r2SCAN+rVV10 predicts that CH6BeCl3P (space group Pc) has a volume of 13.7 Å³ per atom.

r2SCAN meta-GGA predicts that Mg₄AuGa intermetallic (space group R3̄m) has an absorption of a small sphere in water (400 to 700 nm) of 19 μm²/μm³ and an absorption of a small sphere in water (700 to 1350 nm) of 3.3 μm²/μm³.

r2SCAN+rVV10 predicts that the 121Sb Mössbauer spectrum of C₁₁H₁₁Br₂N₂Sb (space group P2₁/m) has an isomer shift against InSb (Sb) of -5.22 mm/s, a quadrupole coupling (Sb) of 30.30 mm/s, a field gradient Vzz (Sb) of -69.1 ×10²¹ V/m² and a field gradient's asymmetry (Sb) of 0.03.

r2SCAN+rVV10 predicts that LaAuTe2 (space group Pbcm) has a volume of 29.2 Å³ per atom.

r2SCAN meta-GGA predicts that Mg4NiGa (space group C2/c) has a width of hyperbolic range of 0.00 eV and a mean interband ε2 from 800 to 2500 nm of 61.

HSE06 hybrid DFT predicts that the lanthanum niobium oxide La₂NbO₅ (space group I4/m) has a calculated band gap of 2.48 eV.

r2SCAN meta-GGA predicts that ZrTi₄Zn intermetallic (space group P4/mmm) has a permittivity at 633 nm (ε1) of -5.3 and a permittivity at 633 nm (ε2) of 23.

r2SCAN meta-GGA predicts that RhPd4Pt3 (space group Pmm2) has a nearest neighbours (Pd–Pt) of 2.70 Å, a nearest neighbours (Rh–Pt) of 2.72 Å, a nearest neighbours (Pd–Pd) of 2.75 Å, a nearest neighbours (Pt–Pt) of 2.75 Å and a nearest neighbours (Rh–Pd) of 2.75 Å.

r2SCAN meta-GGA predicts that CrCoRuGa intermetallic (space group F4̄3m) has an electrons per atom (filled shells, Cr 3d) of 4.9, a band centre from the Fermi level (filled shells, Cr 3d) of -2.18 eV, an electrons per atom (filled shells, Co 3d) of 7.8, a band centre from the Fermi level (filled shells, Co 3d) of -2.13 eV, an electrons per atom (filled shells, Ru 4d) of 7.4 and a band centre from the Fermi level (filled shells, Ru 4d) of -2.86 eV.

r2SCAN meta-GGA gives SrPd₄Zn₂Al intermetallic (space group R3̄m) a volume of 17.8 Å³ per atom.

r2SCAN+rVV10 predicts that C₉H₁₇B₁₀NO (space group P1̄) has an electrons per atom (filled shells, C 2p) of 2.7, a band centre from the valence band top (filled shells, C 2p) of -4.94 eV, an electrons per atom (filled shells, H 1s) of 0.8, a band centre from the valence band top (filled shells, H 1s) of -4.45 eV, an electrons per atom (filled shells, B 2p) of 2.2 and a band centre from the valence band top (filled shells, B 2p) of -3.92 eV.

r2SCAN meta-GGA gives the 193Ir Mössbauer spectrum of NbV2Ir3 (space group P4/mmm) a mean isomer shift against Ir metal of 1.22 mm/s.